DFT results

At the QSGW level, cubic TlAuScLi (F4̄3m) shows a calculated energy band gap of 0.27 eV.
According to HSE06, orthorhombic Al₂PAsO₈ (Cmmm) (in the unit cell of Al₂PSbO₈) has a calculated energy band gap of 2.83 eV.